Calculated properties

* monoclinic HfO2 (P21/c), Ba on Hf's site next to S on O's site, charge +1, spin 1/2, on the O site with 3 Hf at a mean 2.08 Å, about C1 symmetry, nucleus: Hf with 7 O at 2.09 to 2.27 Å and 1 S at 2.54 Å, 2.54 Å from the atom with the most spin: DFT-HSE06 (remark: this charge is never the stable one; the isotropic part lacks core polarization) principal ¹⁷⁷Hf hyperfine value (smallest in size) -5.79 MHz, principal ¹⁷⁷Hf hyperfine value (middle in size) -6.66 MHz, principal ¹⁷⁷Hf hyperfine value (largest in size) -6.99 MHz